Simulation summary

O(2×2)/Ru(0001) surface with hcp-site O at 1/4 ML coverage, surface Ru atom (bonded to 9 Ru, and to O of the adsorbate; 1.2 Å below the adsorbate-free surface's top heavy atom) beside intact adsorbed EtCOOH, adsorbate coverage of 0.99 per nm²; RPBE ΔSCF on r2SCAN+rVV10 geometries (remark: its lab check passed, but had no case like this); core-level Ru 3d5/2 binding energy (from the Fermi level, calibrated to one measured line) 279.77 eV; core-level Ru 3d5/2 binding-energy shift (relative to the substrate's own line) -0.22 eV
pristine RuAl (110) facet, surface Ru atom (bonded to 6 Al and 4 Ru, and to 3 C of the adsorbate; 0.1 Å above the adsorbate-free surface's top heavy atom) beside reacted hexafluorobutadiene (split into 3 × F (on Al and Ru) and C4F3 (on Al and Ru)), adsorbate coverage of 1.00 per nm²; RPBE ΔSCF on r2SCAN+rVV10 geometries (remark: its lab check passed, but had no case like this; its calibration, in a metal, may not carry over; other products may be lower); core-level Ru 3d5/2 binding energy (from the Fermi level, calibrated to one measured line) 279.53 eV